First-principles data

- InS8Sb2Y (C2/m, no. 12): r²SCANh (remark: doubtful: it includes the strain energy of another functional's geometry) energy of mixing ΔE_mix (reference states: InSbS4 and YSbS4, both in space group P2/m) 10.79 meV per atom